Mg2Ag5Al in P4/mmm was studied in r2SCAN meta-GGA, where its energy of formation equals -0.14 eV/atom.